Simulation summary

Within r2SCAN+rVV10, the etch step COF2(g) → COF (on 1 Ge) + F (on 1 Ge) (COF2 breaking its C-F bond) on p(2×2) buckled-dimer reconstruction of clean Ge(100) (1.28 nm² cell) is found to have a ΔZPE‡ (relative to the adsorbed state) of -0.03 eV, a zero-point vibrational energy (ZPVE) contribution to the transition state energy relative to isolated reactants of -0.03 eV, a ZPE correction to E_ads (before reaction) of 0 eV and a ZPE correction to ΔE_rxn (product relative to separated reactants) of -0.04 eV.

Within HSE06 hybrid DFT, bromine atom replacing sulfur in a free-standing GaS monolayer (remark: not checked against measurements) is found to have a charge-neutral formation energy, solid Br and α-S references of 1.78 eV.

the reaction C2H6* → C2H5* + H* on Co/Si-terminated CoSi2(110) was studied in harmonic transition-state theory on rev-vdW-DF2 (remark: this method missed its lab check on barriers), where its decadic logarithm of the forward rate coefficient in s⁻¹ at 200 °C equals 2.5, its decadic logarithm of the forward rate coefficient in s⁻¹ at 300 °C equals 4.1, its decadic logarithm of the forward rate coefficient in s⁻¹ at 400 °C equals 5.2, its log10 kb (s⁻¹ per site, unit coverages) at 300 °C equals 5.8 and its log10 γ at 300 °C, γ = reaction probability per gas-surface collision equals -7.9.

A C substitutional on As complexed with an As-site vacancy (CAs–VAs) in zinc-blende GaAs (F-43m) (charge 0, atom: C with 4 Ga at 1.98 to 2.07 Å, part of the defect) was studied in PBEsol ΔSCF on r2SCAN geometries (remark: such values missed their lab check; one k-point can split like atoms by about 0.3 eV), where its ΔEB(C 1s) relative to C_As (q = -1) equals 0.32 eV.

anatase-type TiO2 containing 1 interstitial H and 1 Ti-site Ga for every 8 formula units (lowest arrangement found, stress-free, space group P1) was studied in DFT-LDA (remark: not checked against measurements), where its calculated band-gap energy equals 2.11 eV.

An F atom (in F5Mo; bonded to Mo, and to Ru of the surface; F-Mo 1.98 Å, F-surface Ru 2.17 Å; one of 2 alike) of the adsorbed product of the step MoF6 → MoF5* + F* on bare Ru(0001) (coverage 0.99 per nm²) was studied in PBEsol ΔSCF on r2SCAN+rVV10 geometries (remark: its lab check passed, but had no case like this; the product may have lower forms), where its F 1s XPS peak position on a Fermi-referenced binding-energy scale calibrated with one measured line equals 684.19 eV.

Within PBEsol ΔSCF on r2SCAN geometries, a Ru substitutional on Ga (RuGa) in wurtzite GaN (P63mc) (charge +1, atom: N with 1 Ru at 1.95 Å and 3 Ga at 1.98 to 1.99 Å, 1.9 Å from the defect) (remark: such values missed their lab check) is found to have an EB(N 1s) − EB(N 1s, perfect crystal) of 0.82 eV.

the reaction Al(CH3)(Cp)* → Al(CH3)* + (Cp)* on Al/Co-terminated CoAl(110) was studied in r2SCAN+rVV10//rev-vdW-DF2 (remark: the same calculation in rev-vdW-DF2 missed its lab check; the energy of spin polarization is rev-vdW-DF2's; the slab's lower magnetic state isn't used), where its ETS − EIS, with the adsorbed reactant as initial state equals 0.62 eV.